Simulation summary

RPBE run on Ni₃Si in Pm3̄m, L1_2 structure, uniaxial tension along [100], all other stress components relaxed (remark: past the first instability in r2SCAN) finished: true tensile stress (at 5% tensile strain) = 10.2 GPa, true tensile stress (at 7.5% tensile strain) = 15.1 GPa, true tensile stress (at 10% tensile strain) = 19.8 GPa, true tensile stress (at 12.5% tensile strain) = 23.9 GPa, true tensile stress (at 15% tensile strain) = 27.4 GPa, true tensile stress (at 17.5% tensile strain) = 30.1 GPa
RPBE run on Al₃Sc in Pm3̄m, L12 structure, P = 8 GPa held constant, [100] uniaxial tension, other stresses relaxed, stress and strain zeroed at the hydrostatic state finished: true tensile stress (at 1% tensile strain) = 2.04 GPa, true tensile stress (at 2.5% tensile strain) = 4.96 GPa, true tensile stress (at 5% tensile strain) = 9.31 GPa, true tensile stress (at 7.5% tensile strain) = 12.9 GPa, true tensile stress (at 10% tensile strain) = 15.6 GPa, true tensile stress (at 12.5% tensile strain) = 17.1 GPa
r²SCAN run on Cu in Fm-3m, ordered alloy with Y on 1 of 16 Cu sites, neutral Cu15Y cell of symmetry Im-3m, in tension along [110], other stresses relaxed finished: true tensile stress (at 6.2% tensile strain) = 2.87 GPa, true tensile stress (at 6.9% tensile strain) = 2.80 GPa, true tensile stress (at 7.5% tensile strain) = 2.68 GPa
GGA-PBEsol run on SiO2 in P41212, α-cristobalite structure, in tension along [110], other stresses relaxed (remark: past the first instability in r2SCAN) finished: true tensile stress (at 17.5% tensile strain) = 13.0 GPa, true tensile stress (at 20% tensile strain) = 16.2 GPa, true tensile stress (at 22.5% tensile strain) = 19.7 GPa, true tensile stress (at 25% tensile strain) = 23.4 GPa, true tensile stress (at 27.5% tensile strain) = 27.2 GPa, true tensile stress (at 30% tensile strain) = 31.1 GPa
GGA-PBEsol run on ZrSi₂ in Cmcm, C49 structure with c < a < b, stretched along [010], all other stresses fully relaxed finished: true tensile stress (at 15% tensile strain) = 17.7 GPa, true tensile stress (at 17.5% tensile strain) = 19.4 GPa, true tensile stress (at 20% tensile strain) = 20.4 GPa, true tensile stress (at 21.2% tensile strain) = 20.4 GPa, true tensile stress (at 22.5% tensile strain) = 20.3 GPa, true tensile stress (at 25% tensile strain) = 18.8 GPa
r²SCAN run on MgF2 in P42/mnm, rutile-type structure, in tension along [001], other stresses relaxed finished: true tensile stress (at 1% tensile strain) = 1.74 GPa, true tensile stress (at 2.5% tensile strain) = 4.19 GPa, true tensile stress (at 5% tensile strain) = 7.95 GPa, true tensile stress (at 7.5% tensile strain) = 11.3 GPa, true tensile stress (at 10% tensile strain) = 14.2 GPa, true tensile stress (at 12.5% tensile strain) = 16.6 GPa
GGA-PBEsol run on Co in Fm-3m, in tension along [111], other stresses relaxed (remark: past the first instability in PBEsol) finished: true tensile stress (at 27.5% tensile strain) = 41.0 GPa, true tensile stress (at 30% tensile strain) = 40.6 GPa, true tensile stress (at 32.5% tensile strain) = 40.0 GPa
r²SCAN run on TaAl₃ in I4/mmm, D022, uniaxial [100] tension under a fixed hydrostatic tension of 2 GPa, all other stress components relaxed, stress and strain taken as increments from the hydrostatic state (remark: past the first instability in r2SCAN) finished: true tensile stress (at 13.8% tensile strain) = 22.3 GPa, true tensile stress (at 15% tensile strain) = 22.6 GPa, true tensile stress (at 15.6% tensile strain) = 22.2 GPa, true tensile stress (at 16.2% tensile strain) = 20.3 GPa, true tensile stress (at 17.5% tensile strain) = -2.13 GPa
RPBE run on W in Im-3m, ordered alloy with Au on 1 of 16 W sites, neutral W15Au cell of symmetry Pm-3m, in tension along [100], other stresses relaxed finished: true tensile stress (at 1% tensile strain) = 3.00 GPa, true tensile stress (at 2.5% tensile strain) = 6.99 GPa, true tensile stress (at 5% tensile strain) = 12.5 GPa, true tensile stress (at 7.5% tensile strain) = 16.4 GPa, true tensile stress (at 10% tensile strain) = 18.2 GPa, true tensile stress (at 12.5% tensile strain) = 18.5 GPa
RPBE run on Si in P6₃/mmc, hexagonal-diamond structure, in tension along [10-10], other stresses relaxed finished: true tensile stress (at 15% tensile strain) = 17.4 GPa, true tensile stress (at 17.5% tensile strain) = 18.4 GPa, true tensile stress (at 20% tensile strain) = 18.7 GPa, true tensile stress (at 22.5% tensile strain) = 18.8 GPa, true tensile stress (at 25% tensile strain) = 18.6 GPa, true tensile stress (at 27.5% tensile strain) = 18.1 GPa
GGA-PBEsol run on Ti2AlN in P63/mmc, MAX-phase structure, in tension along [2-1-10], other stresses relaxed (remark: past the first instability in r2SCAN) finished: true tensile stress (at 20% tensile strain) = 32.3 GPa, true tensile stress (at 22.5% tensile strain) = 33.9 GPa, true tensile stress (at 25% tensile strain) = 34.9 GPa, true tensile stress (at 27.5% tensile strain) = 33.8 GPa
r²SCAN run on Rh in Fm-3m, in tension along [211], other stresses relaxed (remark: run without spin, though a magnetic state lies lower at the highest stress) finished: true tensile stress (at 1% tensile strain) = 4.17 GPa, true tensile stress (at 2.5% tensile strain) = 9.83 GPa, true tensile stress (at 5% tensile strain) = 17.7 GPa, true tensile stress (at 7.5% tensile strain) = 23.5 GPa